Compound, Case, Functional, Time of maximum potential energy [fs], PKA displacement at the potential energy maximum [Å], Minimum N–N distance reached in the cell [Å], Closest approach between any nitrogen atom and any silicon atom in the cell [Å], Minimum Si–Si distance reached in the cell [Å]
Si₃N₄, "silicon recoil atom, one simulation in a β-Si₃N₄-type supercell of 182 atoms at 0 K, 106 eV transferred to an atom bound to 4 nitrogen atoms, directed roughly 3° off [0001] and 31° off the direction of a bonded atom, along a line passing 0.1 Å from the silicon atom 2.9 Å further on", r²SCAN molecular dynamics, 61.9, 2.23, 1.03, 1.13, 1.26